DFT results

rutile-type ZrO2 in P42/mnm | DFT-PBEsol | energy relative to the fluorite structure: 28.45 meV/atom
t-HfO2 | DFT-PBE | energy relative to the fluorite structure: -34.36 meV/atom